Calculated properties

compound & case & method & remark & initial-state In 1s binding energy relative to the average for indium in the defect-free film [eV] & initial-state contribution to the In 1s binding energy shift, referenced to the same atom with no defect present [eV] \\
\hline
amorphous InGaZnO4 of low density (5.24 g/cm³) & In atom (bonded to 6 O; 3.42 Å from the defect) at interstitial H (charge -1; as H on metal; nearest metals Ga at 1.6 Å, In at 2.7 Å, Ga at 2.7 Å, Ga at 2.9 Å and Zn at 2.9 Å) & DFT-r2SCAN & not checked against measurements; a learned potential made the glass; usually not the lowest form at this charge; without the cell's charged background, about 0.2 eV higher per unit of positive charge; with the core hole its sign may differ & 0.00 & -0.08 \\